{"formula": "Nb(N(CH3)2)4 adsorbed on NbSi2(10-12) terminated by a plane of Si atoms", "xc": "rev-vdW-DF2", "shortest niobium-niobium bond from adsorbate to surface [Å]": 2.88, "d(Nb_ads–Si_surf), shortest [Å]": 2.90, "d(N_ads–Si_surf), shortest [Å]": 1.87, "longest intra-adsorbate Nb-N bond length [Å]": 2.37, "longest intra-adsorbate C-N bond length [Å]": 1.48}